When h-boron nitride is calculated with r²SCAN+rVV10, the thermal pressure at 300 K (a) is -2.8 MPa/K, the thermal pressure at 300 K (b) is -2.8 MPa/K and the thermal pressure at 300 K (c) is 1.2 MPa/K.
When hole carriers in ordered BaHf0.125Ti0.875O3 (I4mm) is calculated with HSE06 with spin–orbit coupling, the Seebeck coefficient at 300 K (doping 1e+18 per cm³) is 637 μV/K, the Seebeck coefficient at 300 K (doping 1e+19 per cm³) is 440 μV/K, the Seebeck coefficient at 300 K (doping 1e+20 per cm³) is 246 μV/K and the Seebeck coefficient at 300 K (doping 1e+21 per cm³) is 76 μV/K.